Crystal; System; Functional; Remark; Mean bond length from Co to F [Å]; Mean bond length from Co to hydroxide [Å]; Number of hydrogen bonds donated to the outer waters; Number of hydrogen bonds accepted from the outer waters
[CoF₅(OH)]3− in water; octahedral, quintet; B3LYP-D4/C-PCM with 12 explicit outer waters; a species may have a lower form; 1.973; 1.945; 1; 11